monoclinic CsGaO2 [C2/c, No. 15] | r2SCAN meta-GGA | theoretical density: 4.51 g/cm3 | formation energy with respect to competing phases: 89 meV per atom | cohesive energy E_c: 4.21 eV/atom